DFT results

| crystal | method | remark | DC dielectric constant |
|---|---|---|---|
| amorphous 86SiO2–14ZrO2 (mol%) | DFT-r2SCAN | a learned potential made the glass | 4.84 |
| amorphous 32HfO2–68TeO2 (mol%) | DFT-r2SCAN | a learned potential made the glass | 16.8 |
| amorphous 25.7Al2O3–42.1HfO2–26.3ZrO2–5.9La2O3 (mol%) | DFT-r2SCAN | a learned potential made the glass | 16.0 |
| amorphous 46.1SiO2–18.4Al2O3–13.2B2O3–22.4MgO (mol%) | DFT-r2SCAN | a learned potential made the glass | 5.75 |